Task: estimate the transition-state theory on HSE06-D3(BJ)//r²SCAN+rVV10 result for the reaction Hf(MeCp)2Me(OMe) → Hf(MeCp)2(OMe)* + Me* (Hf(MeCp)2Me(OMe) = methoxo(methyl)bis(methylcyclopentadienyl)hafnium) on bare amorphous HfO2 surface (in-plane cell area 1.19 nm², pressure of the gas 10 Pa) (remark: r2SCAN+rVV10 missed its lab check on sticking probabilities; crowded by its periodic images; no saddle was found; one patch of a glass that a learned potential made; the adsorbed molecule has a nearly broken bond).
Answer: log10 of the forward rate per site in s⁻¹ at 250 °C, ignoring the reverse reaction 4.1

Q: What does transition-state theory on optB88-vdW//r²SCAN+rVV10 give for the reaction RuO4 → RuO3* + O* at a full inhibitor layer of methanesulfonic acid (bound by MeSO3H → CH3SO3* + ½ H2; 5.6 per nm²), less one molecule per cell, on TiN (100), bare (in-plane cell area 1.78 nm², pressure of the gas 10 Pa) (remark: not checked against measurements; a higher saddle may lie on the way; no saddle was found; the products lie above the transition state; with estimated vibrations)?
A: The log10 of the forward rate per site in s⁻¹ at 250 °C, ignoring the reverse reaction is -1.5.

Task: estimate the transition-state theory on optB88-vdW//r²SCAN+rVV10 result for the reaction ZrCl4 → ZrCl3* + Cl* at a full inhibitor layer of aniline (bound by aniline → C6H6N* + ½ H2; 2.7 per nm²) on pristine W(110) (in-plane cell area 1.48 nm², pressure of the gas 10 Pa) (remark: not checked against measurements; with estimated vibrations).
Answer: log10 of the forward rate per site in s⁻¹ at 250 °C, ignoring the reverse reaction 4.2

Task: estimate the transition-state theory on rev-vdW-DF2//r²SCAN+rVV10 result for the reaction [C2H5O]* + HfCl4 → Cl* + [C2H5O]HfCl3 at a full inhibitor layer of ethanol (bound by EtOH + OH* → C2H5O* + H2O; 3.4 per nm²), less one molecule per cell, on amorphous MoO3 surface bearing 4.1 OH groups per square nanometer, a model of the native oxide on Mo metal (in-plane cell area 1.46 nm², pressure of the gas 10 Pa) (remark: not checked against measurements; no saddle was found; one patch of a glass that a learned potential made; the products lie above the transition state; with estimated vibrations).
Answer: log10 of the forward rate per site in s⁻¹ at 250 °C, ignoring the reverse reaction 4.1